Relaxed structures from a DFT study of interstitial O near the interface of Al2O3 on cation-terminated In0.5Ga0.5As(001)

They can include metastable forms and reference structures, such as a clean host or a free molecule. Learned potentials proposed many of the starting structures, and made any amorphous part.

A periodic cell (Al58As48Ga28H2In28O99, charge -2), relaxed in r2SCAN:
263
Lattice="11.849 0 0 0 11.7451 0 0.4268 0.5867 31.418" pbc="T T T"
In 6.525 5.666 0.036
In 0.496 0.105 0.113
Ga 9.092 3.141 0.083
O 7.901 10.619 0.138
Ga 2.709 3.325 0.25
In 11.415 6.646 0.289
In 6.138 0.079 0.464
Ga 2.933 9.168 0.88
Ga 8.985 9.289 0.871
As 4.398 4.76 1.513
As 7.643 1.842 1.634
As 10.251 4.728 1.63
As 7.544 7.494 1.747
As 1.726 1.687 1.826
As 1.548 7.488 1.846
As 10.57 10.778 1.89
As 4.439 10.641 2.014
In 0.078 3.259 3.087
In 6.003 3.372 3.123
Ga 9.024 0.388 3.189
Ga 3.116 6.097 3.2
Ga 8.836 6.04 3.259
In 6.017 8.981 3.307
Ga 3.015 0.346 3.425
In 0.129 9.163 3.377
As 10.356 1.837 4.607
As 1.722 4.633 4.645
As 10.311 7.561 4.623
As 7.678 10.548 4.627
As 4.508 1.822 4.67
As 4.365 7.588 4.742
As 7.666 4.541 4.765
As 1.695 10.607 4.865
In 6.024 0.234 6.106
In 6.065 6.089 6.099
In 0.132 6.173 6.101
Ga 8.98 9.014 6.126
Ga 3.125 3.218 6.168
Ga 3.058 9.099 6.231
In 11.822 0.427 6.288
Ga 9.333 2.891 6.572
As 1.813 1.76 7.634
As 4.43 4.721 7.631
As 7.563 7.629 7.617
As 10.354 10.417 7.577
As 7.464 1.733 7.662
O 10.484 1.739 7.679
As 10.388 4.831 7.673
As 1.701 7.604 7.652
As 4.474 10.531 7.659
Ga 9.333 0.596 8.779
In 11.828 3.079 9
Ga 3.119 0.288 9.085
In 5.964 3.245 9.141
Ga 3.047 6.126 9.111
Ga 8.979 6.23 9.087
In 11.92 9.039 9.113
In 6.085 9.132 9.184
As 1.646 4.639 10.508
As 1.673 10.569 10.535
As 7.774 10.621 10.502
As 4.436 1.729 10.625
As 7.643 4.708 10.56
As 4.435 7.592 10.564
As 10.34 7.6 10.638
As 10.368 1.754 10.738
In 6.135 0.245 11.98
Ga 3.024 3.245 11.981
In 11.974 6.104 12.049
Ga 3.015 9.053 11.954
Ga 8.916 9.081 12.019
In 11.958 0.232 12.118
Ga 8.984 3.257 12.072
In 6.052 6.156 12.064
As 4.414 10.519 13.344
As 1.679 1.824 13.503
As 7.617 1.811 13.517
As 4.418 4.663 13.487
As 1.669 7.644 13.54
As 10.308 10.473 13.528
As 10.374 4.67 13.581
As 7.66 7.587 13.595
Ga 3.096 12.018 14.739
Ga 9.002 0.306 14.894
Ga 3.061 6.133 14.917
In 5.984 9.139 14.881
In 5.962 3.197 15.004
In 11.938 3.213 15.102
Ga 9.02 6.08 15.076
In 11.811 8.979 15.058
As 1.616 10.702 16.198
As 4.497 1.479 16.342
As 7.462 10.766 16.304
As 4.499 7.572 16.385
As 10.373 1.592 16.515
As 7.643 4.541 16.534
As 1.778 4.719 16.483
As 10.382 7.446 16.701
Ga 2.902 9.064 17.403
Ga 8.761 9.124 17.496
Ga 3.072 2.924 17.62
In 6.422 6.453 17.782
In 0.439 0.489 18.005
Ga 8.882 2.844 18.001
O 1.54 8.004 18.161
In 6.095 0.407 18.256
In 0.489 6.194 18.281
O 7.389 8.168 18.398
O 1.632 2.131 18.59
O 7.859 1.511 18.927
O 4.344 3.342 18.946
H 9.644 3.715 19.038
O 2.818 10.038 19.092
O 8.756 10.178 19.129
O 3.387 6.032 19.513
O 4.353 0.711 19.607
Al 1.368 8.995 19.585
O 5.731 10.246 19.684
O 0.742 4.639 19.766
Al 4.599 4.852 19.78
O 6.089 5.843 19.793
Al 7.229 9.309 19.754
O 11.517 9.348 19.835
O 11.685 11.772 19.952
Al 1.171 2.971 20.066
Al 10.21 10.654 20.118
Al 4.056 10.797 20.139
O 11.816 6.979 20.484
Al 4.396 2.26 20.566
Al 8.038 1.49 20.738
O 11.492 2.514 20.828
O 6.298 2.221 20.899
Al 3.121 6.828 20.993
O 2.289 8.336 20.95
O 9.603 0.508 21.108
O 2.62 2.944 21.088
Al 0.485 5.528 21.247
O 7.223 8.225 21.198
Al 11.033 8.357 21.338
O 4.776 4.041 21.373
Al 6.223 6.728 21.355
O 9.621 9.564 21.418
O 8.592 3.111 21.504
Al 11.457 0.848 21.613
O 3.219 10.635 21.803
Al 10.322 3.296 21.946
Al 6.734 3.706 21.906
O 7.373 11.94 21.911
O 2.151 5.675 21.994
O 4.576 6.944 21.983
O 4.329 1.222 22.173
O 10.983 4.923 22.232
O 1.275 0.937 22.385
Al 3.097 4.091 22.431
O 6.952 5.456 22.36
O 9.921 7.407 22.47
Al 8.521 8.569 22.492
O 0.366 9.065 22.524
Al 2.183 9.264 22.468
Al 6.012 1.105 22.597
Al 9.013 11.501 22.793
Al 2.901 12.126 22.815
O 10.896 11.455 23.019
O 11.036 2.347 23.266
O 6.547 2.71 23.354
Al 10.3 6.041 23.488
O 1.632 3.756 23.604
O 2.907 8.113 23.632
O 4.184 4.76 23.697
O 8.576 9.979 23.665
Al 1.059 2.072 23.789
Al 3.829 6.569 23.8
O 7.634 7.701 23.83
Al 11.833 10.239 23.816
O 8.87 1.17 23.94
Al 7.285 6.006 24.049
O 1.815 10.343 24.072
O 8.969 5.19 24.242
O 6.2 0.467 24.363
O 2.822 1.296 24.358
O 11.774 6.369 24.439
Al 7.364 1.781 24.586
Al 1.203 5.114 24.725
O 5.311 6.83 24.716
Al 10.333 1.692 24.909
Al 2.422 8.988 25.097
Al 8.197 8.952 25.091
O 12.114 1.451 25.231
Al 5.06 4.642 25.24
O 6.816 4.796 25.248
O 2.647 5.955 25.241
O 11.041 9.566 25.231
O 6.374 9.556 25.377
O 9.498 7.577 25.555
Al 8.554 4.153 25.718
Al 11.421 7.776 25.709
O 10.261 3.372 25.797
Al 6.109 11.236 25.847
Al 3.72 1.461 25.883
Al 5.418 8.172 25.884
O 7.859 2.527 26.041
O 4.652 3.024 25.959
O 1.262 8.321 26.213
O 3.748 8.757 26.213
O 9.769 0.509 26.277
O 1.058 4.303 26.304
O 4.598 11.8 26.526
O 8.606 9.716 26.682
Al 10.303 10.517 26.693
Al 0.77 1.046 26.836
O 4.544 5.365 26.887
Al 2.639 5.108 27.017
O 2.422 1.488 27.12
Al 11.447 3.665 27.103
O 11.158 6.565 27.055
Al 9.393 6.664 27.06
O 6.586 7.481 27.069
O 12.127 11.172 27.056
O 6.977 12.058 27.198
O 8.72 5.066 27.254
Al 8.478 1.305 27.382
Al 2.622 8.094 27.599
Al 4.872 3.665 27.737
O 11.569 2.058 27.863
O 1.933 6.454 27.975
Al 7.635 8.86 28.027
Al 5.609 6.346 28.124
O 3.123 3.81 28.198
O 10.835 9.457 28.193
O 4.18 7.558 28.408
O 6.044 9.72 28.407
Al 5.445 12.092 28.358
O 4.935 2.085 28.452
O 8.708 2.694 28.518
O 6.255 4.636 28.478
Al 12.124 6.209 28.461
O 8.871 7.488 28.46
Al 0.396 10.393 28.607
Al 7.995 4.252 28.73
O 11.776 4.493 28.691
O 1.99 9.517 28.685
Al 3.104 1.948 28.763
O 9.283 12.088 28.836
O 3.734 11.894 29.139
Al 10.67 1.35 29.259
Al 5.207 8.575 29.426
Al 9.997 8.495 29.455
O 8.445 9.54 29.492
O 6.216 7.138 29.727
O 11.449 7.208 29.673
O 11.816 11.733 29.725
Al 3.044 10.473 29.776
Al 8.116 11.196 29.806
O 6.542 12.024 29.826
O 1.726 2.115 29.896
Al 0.665 3.532 30.035
O 8.332 4.785 30.426
O 10.915 2.663 30.548
O 4.199 9.379 30.586
H 4.136 3.243 30.665
O 1.533 4.649 31.052
O 10.455 8.842 31.162
O 2.161 10.773 31.256

A periodic cell (Al58As48Ga28H2In28O99), relaxed in r2SCAN:
263
Lattice="11.849 0 0 0 11.7451 0 0.4268 0.5867 31.418" pbc="T T T"
In 6.545 5.615 0.008
In 0.496 0.097 0.061
Ga 9.118 3.105 0.074
O 7.939 10.6 0.111
Ga 2.679 3.299 0.237
In 11.466 6.583 0.261
In 6.194 0.064 0.437
Ga 2.958 9.16 0.85
Ga 9.013 9.266 0.841
As 4.416 4.721 1.511
As 10.294 4.663 1.615
As 7.69 1.804 1.667
As 7.556 7.463 1.724
As 1.707 1.663 1.827
As 1.602 7.444 1.798
As 10.586 10.768 1.89
As 4.491 10.625 1.969
In 0.06 3.195 3.138
In 5.953 3.255 3.085
Ga 9.058 0.349 3.237
Ga 8.903 6.005 3.161
Ga 3.148 6.07 3.181
Ga 3.098 0.353 3.347
In 6.049 8.974 3.285
In 0.143 9.091 3.283
As 10.372 7.439 4.539
As 1.732 4.614 4.621
As 7.696 10.522 4.649
As 4.52 1.774 4.732
As 7.556 4.627 4.683
As 4.383 7.588 4.72
As 1.806 10.521 4.705
As 10.322 1.827 4.753
In 0.194 0.31 6.046
Ga 9.047 8.896 5.966
In 0.145 6.1 6.108
In 6.124 0.248 6.183
Ga 3.08 3.208 6.151
Ga 8.932 3.247 6.219
In 6.024 6.146 6.169
Ga 3.089 9.084 6.217
As 10.587 10.269 7.278
As 1.694 1.765 7.629
As 4.355 4.744 7.624
As 10.346 4.713 7.627
As 1.666 7.626 7.629
As 7.634 7.653 7.602
As 4.451 10.577 7.645
As 7.479 1.901 7.699
O 9.297 11.338 7.82
Ga 3.059 0.3 9.092
In 11.924 3.23 9.102
Ga 3.025 6.186 9.097
Ga 8.977 6.186 9.08
In 6.045 9.122 9.114
In 5.904 3.341 9.153
In 11.933 9.049 9.161
Ga 8.753 0.52 9.288
As 4.382 1.778 10.595
As 10.347 1.801 10.643
As 1.651 4.739 10.566
As 7.608 4.754 10.578
As 4.423 7.62 10.561
As 10.306 7.617 10.617
As 1.656 10.597 10.559
As 7.572 10.581 10.659
Ga 3.005 3.267 12.011
Ga 3.003 9.076 11.971
In 6 0.345 12.089
In 11.925 0.283 12.102
Ga 8.979 3.304 12.054
In 6.031 6.199 12.094
In 11.925 6.172 12.106
Ga 8.944 9.088 12.078
As 4.358 10.537 13.393
As 1.635 1.862 13.503
As 7.618 1.861 13.51
As 4.401 4.692 13.493
As 10.307 10.523 13.531
As 10.348 4.693 13.589
As 7.636 7.629 13.61
As 1.661 7.681 13.555
Ga 3.046 0.313 14.767
Ga 8.981 0.342 14.908
Ga 3.045 6.157 14.939
In 5.971 9.184 14.919
In 5.953 3.237 15.023
In 11.92 3.254 15.134
Ga 9.004 6.112 15.095
In 11.804 9.019 15.084
As 1.598 10.733 16.224
As 4.494 1.497 16.335
As 7.458 10.803 16.319
As 4.491 7.594 16.39
As 10.363 1.616 16.518
As 7.634 4.575 16.542
As 1.771 4.745 16.499
As 10.378 7.47 16.703
Ga 2.899 9.087 17.413
Ga 8.76 9.149 17.505
Ga 3.074 2.938 17.628
In 6.412 6.48 17.802
In 0.423 0.509 18.031
Ga 8.875 2.86 18.017
O 1.529 8.032 18.154
In 6.09 0.424 18.286
In 0.5 6.216 18.32
O 7.381 8.197 18.393
O 1.627 2.148 18.581
O 7.864 1.521 18.928
O 4.351 3.352 18.939
H 9.638 3.752 19.032
O 2.823 10.05 19.093
O 8.761 10.195 19.13
O 3.387 6.04 19.508
O 4.345 0.722 19.595
Al 1.369 9.013 19.593
O 5.741 10.274 19.68
O 0.75 4.644 19.768
Al 4.599 4.858 19.784
O 6.088 5.853 19.792
Al 7.235 9.326 19.768
O 11.515 9.353 19.835
O 11.688 11.777 19.964
Al 1.173 2.975 20.07
Al 10.214 10.663 20.131
Al 4.059 10.809 20.146
O 11.815 6.975 20.473
Al 4.398 2.265 20.572
Al 8.042 1.489 20.748
O 11.489 2.518 20.813
O 6.301 2.217 20.897
O 2.291 8.336 20.946
Al 3.126 6.83 20.996
O 9.606 0.509 21.116
O 2.626 2.944 21.083
O 7.223 8.23 21.198
Al 0.489 5.529 21.254
Al 11.033 8.357 21.337
O 4.781 4.04 21.369
Al 6.229 6.731 21.362
O 9.618 9.563 21.418
O 8.594 3.111 21.502
Al 11.454 0.865 21.639
O 3.225 10.628 21.802
Al 10.324 3.299 21.94
Al 6.738 3.702 21.908
O 7.373 11.932 21.91
O 2.156 5.675 21.994
O 4.58 6.94 21.985
O 4.333 1.212 22.165
O 10.989 4.921 22.235
O 1.284 0.933 22.382
Al 3.101 4.09 22.431
O 6.957 5.451 22.358
O 9.926 7.404 22.467
Al 8.524 8.566 22.496
O 0.369 9.063 22.52
Al 2.188 9.257 22.471
Al 6.014 1.097 22.6
Al 9.01 11.496 22.801
Al 2.907 12.115 22.814
O 10.894 11.451 23.034
O 11.045 2.319 23.238
O 6.546 2.704 23.356
Al 10.306 6.042 23.491
O 1.638 3.752 23.6
O 2.913 8.103 23.632
O 4.192 4.751 23.694
O 8.579 9.973 23.673
Al 1.08 2.064 23.788
Al 3.84 6.562 23.803
O 7.64 7.692 23.83
Al 11.837 10.23 23.818
O 8.863 1.174 23.938
Al 7.294 5.996 24.048
O 1.822 10.336 24.071
O 8.979 5.18 24.236
O 6.197 0.461 24.365
O 2.832 1.288 24.355
O 11.788 6.365 24.433
Al 7.357 1.779 24.596
Al 1.216 5.11 24.723
O 5.323 6.812 24.722
Al 10.345 1.667 24.886
Al 8.208 8.937 25.095
Al 2.433 8.982 25.097
O 12.126 1.443 25.225
Al 5.074 4.628 25.233
O 6.831 4.778 25.245
O 2.663 5.942 25.248
O 11.051 9.549 25.233
O 6.387 9.539 25.386
O 9.507 7.556 25.549
Al 8.569 4.134 25.701
Al 11.436 7.765 25.703
O 10.27 3.347 25.772
Al 6.11 11.219 25.84
Al 3.729 1.447 25.878
Al 5.43 8.155 25.889
O 4.666 3.007 25.958
O 7.86 2.514 26.063
O 1.278 8.308 26.213
O 3.762 8.749 26.213
O 1.069 4.293 26.3
O 9.781 12.231 26.254
O 4.605 11.787 26.532
O 8.623 9.689 26.694
Al 10.315 10.497 26.696
Al 0.777 1.032 26.83
O 4.566 5.342 26.892
Al 2.655 5.092 27.013
O 11.174 6.55 27.043
Al 9.41 6.635 27.049
O 2.43 1.472 27.118
Al 11.452 3.648 27.079
O 6.606 7.458 27.071
O 12.128 11.161 27.057
O 8.756 5.025 27.25
O 6.981 12.039 27.19
Al 8.494 1.264 27.354
Al 2.633 8.08 27.592
Al 4.892 3.646 27.729
O 11.584 2.05 27.859
O 1.952 6.436 27.978
Al 7.662 8.819 28.03
Al 5.633 6.315 28.114
O 3.139 3.793 28.2
O 10.852 9.431 28.203
Al 5.454 12.086 28.347
Al 12.141 6.185 28.44
O 4.199 7.542 28.396
O 6.087 9.695 28.429
O 4.951 2.074 28.462
O 8.821 2.642 28.533
O 6.298 4.598 28.465
O 8.894 7.445 28.461
Al 0.395 10.392 28.611
Al 8.041 4.198 28.712
O 11.777 4.475 28.677
O 1.992 9.507 28.684
Al 3.118 1.935 28.752
O 9.281 12.022 28.792
O 3.749 11.884 29.139
Al 10.603 1.377 29.218
Al 5.224 8.548 29.419
Al 10.023 8.454 29.456
O 8.466 9.48 29.518
O 6.217 7.097 29.732
O 11.461 7.163 29.67
O 11.788 11.746 29.716
Al 3.055 10.458 29.757
Al 8.12 11.142 29.773
O 6.565 12.012 29.815
O 1.752 2.112 29.909
Al 0.665 3.515 30.009
O 8.346 4.726 30.426
O 10.921 2.645 30.553
O 4.211 9.363 30.572
H 4.148 3.24 30.686
O 1.512 4.639 31.051
O 10.496 8.797 31.174
O 2.174 10.765 31.247

A periodic cell (Al58As48Ga28H2In28O99), relaxed in r2SCAN:
263
Lattice="11.849 0 0 0 11.7451 0 0.4268 0.5867 31.418" pbc="T T T"
In 0.448 0.104 0.047
Ga 9.106 3.127 0.103
O 7.87 10.586 0.127
Ga 2.661 3.305 0.242
In 11.436 6.598 0.272
In 6.124 0.052 0.45
Ga 8.984 9.276 0.84
Ga 2.895 9.168 0.85
As 4.389 4.737 1.513
As 7.644 1.806 1.647
As 10.268 4.704 1.666
As 7.56 7.415 1.682
As 1.657 1.663 1.811
As 1.545 7.465 1.834
As 10.545 10.786 1.884
As 4.41 10.624 2.001
In 11.877 3.19 3.138
In 5.95 3.281 3.076
Ga 8.989 0.353 3.223
Ga 3.099 6.066 3.187
Ga 8.898 6.077 3.244
In 5.963 8.845 3.167
In 0.075 9.119 3.316
Ga 2.979 0.357 3.379
As 7.608 10.403 4.465
As 1.681 4.624 4.629
As 4.427 1.839 4.688
As 10.276 1.829 4.731
As 7.542 4.644 4.707
As 4.319 7.58 4.73
As 10.295 7.59 4.689
As 1.678 10.553 4.797
In 5.801 11.709 5.831
In 0.131 6.165 6.1
Ga 8.927 9.115 6.13
In 11.877 0.316 6.173
Ga 3.024 3.232 6.178
Ga 9.02 3.336 6.216
In 5.988 6.154 6.172
Ga 2.998 9.066 6.239
O 7.471 0.511 6.86
As 1.663 1.766 7.638
As 4.387 4.691 7.641
As 7.595 7.644 7.623
As 10.28 10.588 7.634
As 10.403 4.768 7.652
As 1.654 7.603 7.666
As 4.363 10.534 7.654
As 7.881 1.886 7.855
Ga 3.019 0.292 9.098
In 5.96 3.203 9.11
In 11.957 3.255 9.133
Ga 3.064 6.172 9.112
Ga 8.988 6.196 9.092
In 6.041 9.144 9.104
In 11.885 9.108 9.08
Ga 9.141 0.333 9.283
As 7.637 4.688 10.537
As 4.391 1.737 10.588
As 1.697 4.742 10.591
As 4.463 7.614 10.566
As 10.345 7.617 10.596
As 1.661 10.553 10.555
As 7.65 10.584 10.596
As 10.484 1.781 10.723
In 6.065 0.328 12.047
Ga 3.048 3.254 12.018
Ga 9.016 3.271 12.048
Ga 3.029 9.056 11.968
Ga 8.97 9.068 12.05
In 6.076 6.159 12.064
In 11.953 6.176 12.102
In 0.178 0.251 12.169
As 4.411 10.523 13.365
As 7.647 1.842 13.505
As 1.712 1.853 13.543
As 4.441 4.684 13.492
As 10.33 10.502 13.523
As 10.379 4.68 13.577
As 7.668 7.604 13.587
As 1.687 7.675 13.562
Ga 3.119 0.289 14.778
Ga 9.005 0.316 14.903
Ga 3.073 6.145 14.936
In 6.001 9.154 14.902
In 5.989 3.225 15.022
In 11.944 3.239 15.131
Ga 9.034 6.099 15.086
In 11.823 9.01 15.087
As 1.629 10.726 16.215
As 7.473 10.785 16.31
As 4.532 1.497 16.351
As 4.512 7.583 16.389
As 10.382 1.599 16.512
As 7.665 4.567 16.541
As 1.79 4.737 16.495
As 10.396 7.46 16.703
Ga 2.915 9.075 17.415
Ga 8.772 9.138 17.503
Ga 3.085 2.93 17.628
In 6.431 6.466 17.801
In 0.443 0.497 18.028
Ga 8.895 2.843 18.015
O 1.539 8.026 18.154
In 6.104 0.414 18.29
In 0.515 6.208 18.315
O 7.394 8.186 18.394
O 1.635 2.143 18.58
O 7.873 1.514 18.93
O 4.354 3.351 18.943
H 9.661 3.73 19.032
O 2.83 10.044 19.094
O 8.765 10.19 19.127
O 3.385 6.038 19.511
O 4.349 0.719 19.6
Al 1.373 9.008 19.591
O 5.747 10.271 19.676
O 0.752 4.64 19.767
Al 4.598 4.858 19.786
O 6.088 5.851 19.792
Al 7.242 9.32 19.764
O 11.519 9.351 19.834
O 11.688 11.777 19.961
Al 1.176 2.971 20.068
Al 10.216 10.661 20.13
Al 4.063 10.806 20.148
O 11.817 6.974 20.473
Al 4.4 2.263 20.572
Al 8.044 1.489 20.749
O 11.492 2.517 20.814
O 6.302 2.216 20.897
O 2.29 8.335 20.948
Al 3.124 6.829 20.998
O 9.606 0.507 21.118
O 2.626 2.942 21.085
O 7.223 8.228 21.196
Al 0.489 5.527 21.253
Al 11.033 8.355 21.337
O 4.782 4.039 21.372
Al 6.228 6.73 21.362
O 9.618 9.561 21.417
O 8.594 3.111 21.501
Al 11.453 0.863 21.638
O 3.225 10.629 21.803
Al 10.324 3.297 21.939
Al 6.737 3.702 21.908
O 7.373 11.933 21.913
O 2.154 5.674 21.996
O 4.579 6.941 21.986
O 4.333 1.214 22.169
O 10.988 4.919 22.233
O 1.28 0.932 22.384
Al 3.098 4.087 22.433
O 6.955 5.451 22.358
O 9.923 7.403 22.467
Al 8.523 8.566 22.495
O 0.366 9.062 22.521
Al 2.185 9.259 22.471
Al 6.014 1.098 22.602
Al 9.008 11.497 22.804
Al 2.905 12.118 22.814
O 10.89 11.451 23.037
O 11.04 2.318 23.239
O 6.546 2.705 23.357
Al 10.303 6.039 23.488
O 1.633 3.751 23.602
O 2.908 8.104 23.633
O 4.187 4.752 23.696
O 8.574 9.973 23.672
Al 1.074 2.063 23.791
Al 3.834 6.562 23.803
O 7.631 7.693 23.828
Al 11.832 10.229 23.819
O 8.857 1.175 23.944
Al 7.292 5.996 24.047
O 1.816 10.336 24.072
O 8.974 5.181 24.235
O 6.191 0.463 24.368
O 2.825 1.292 24.355
O 11.78 6.364 24.436
Al 7.351 1.78 24.601
Al 1.21 5.11 24.724
O 5.313 6.81 24.728
Al 10.34 1.67 24.888
Al 8.196 8.939 25.096
Al 2.425 8.982 25.097
O 12.117 1.445 25.228
Al 5.066 4.638 25.238
O 6.826 4.782 25.247
O 11.041 9.549 25.234
O 2.657 5.942 25.251
O 6.373 9.541 25.387
O 9.494 7.559 25.552
Al 8.562 4.135 25.701
Al 11.426 7.766 25.703
O 10.26 3.349 25.769
Al 6.093 11.222 25.841
Al 3.715 1.455 25.881
Al 5.417 8.156 25.892
O 4.655 3.014 25.961
O 7.849 2.516 26.072
O 1.267 8.308 26.21
O 3.75 8.753 26.216
O 1.059 4.298 26.303
O 9.769 12.232 26.261
O 4.588 11.791 26.533
O 8.608 9.692 26.696
Al 10.303 10.496 26.696
Al 0.759 1.039 26.839
O 4.558 5.348 26.899
Al 2.643 5.099 27.017
O 11.162 6.558 27.048
O 2.414 1.483 27.119
Al 11.44 3.657 27.08
Al 9.398 6.64 27.053
O 6.592 7.463 27.076
O 12.114 11.165 27.059
O 6.96 12.041 27.195
O 8.753 5.025 27.251
Al 8.478 1.255 27.354
Al 2.616 8.087 27.594
Al 4.882 3.65 27.731
O 11.565 2.062 27.861
O 1.936 6.443 27.981
Al 7.644 8.823 28.033
Al 5.62 6.319 28.12
O 3.128 3.802 28.204
O 10.835 9.437 28.206
Al 5.428 12.09 28.347
Al 12.126 6.194 28.447
O 4.181 7.548 28.4
O 6.069 9.696 28.443
O 4.932 2.078 28.464
O 8.849 2.641 28.532
O 6.297 4.595 28.465
O 8.878 7.449 28.464
Al 12.218 10.409 28.619
Al 8.043 4.194 28.71
O 11.763 4.484 28.679
O 1.968 9.514 28.682
Al 3.098 1.945 28.755
O 9.239 12.025 28.805
O 3.725 11.89 29.14
Al 10.542 1.421 29.21
Al 5.201 8.55 29.431
Al 10.004 8.462 29.458
O 8.447 9.484 29.522
O 6.194 7.095 29.737
O 11.44 7.167 29.679
O 11.741 11.771 29.708
Al 3.031 10.462 29.754
Al 8.079 11.142 29.783
O 6.526 12.016 29.824
O 1.732 2.122 29.909
Al 0.647 3.525 30.014
O 8.341 4.721 30.423
O 10.898 2.67 30.566
O 4.18 9.367 30.582
H 4.13 3.24 30.694
O 1.494 4.647 31.057
O 10.478 8.814 31.174
O 2.125 10.768 31.23
In 6.961 6.178 31.413
